Q: What does HSE06 give for Al4GaP5 (I-4m2) (+1% isotropic strain within the (001) plane)?
A: The calculated lowest direct bandgap is 2.301 eV.